At the r2SCAN + transition-state theory level, the molecular N2 interstitial defect in amorphous InZnO (In/Zn = 1/1) (mean across sites adjacent to voids) (remark: a learned potential made the glass; not checked against measurements; a lower hop is often missed; one hop doesn't show how mobile it is) shows a log10 of the lowest-barrier hop rate per second for N2 migration, charge 0, at 100 °C of -9.0, a log10 of the lowest-barrier hop rate per second for N2 migration, charge 0, at 250 °C of -2.6 and a log10 of the lowest-barrier hop rate per second for N2 migration, charge 0, at 400 °C of 0.8.
At the r2SCAN + transition-state theory level, oxygen vacancy in amorphous In–Ga–Zn–O (In:Ga:Zn = 1:4:1) (per-site values, averaged) (remark: a learned potential made the glass; not checked against measurements) shows a common logarithm of the vacancy jump frequency in s⁻¹ over the lowest barrier, charge state +2, at 100 °C of 4.4, a common logarithm of the vacancy jump frequency in s⁻¹ over the lowest barrier, charge state +2, at 250 °C of 6.9 and a common logarithm of the vacancy jump frequency in s⁻¹ over the lowest barrier, charge state +2, at 400 °C of 8.3.